| Compound | Symmetry | Method | DOS near EF (about ±0.2 eV) [states/eV per atom] | DOS spin polarization near EF [%] | Largest atomic spin magnetic moment [Bohr magnetons] |
|---|---|---|---|---|---|
| B2 Co1 Fe1 | Pmn2_1 | MS2 | 0.407 | -37.96 | 1.465 |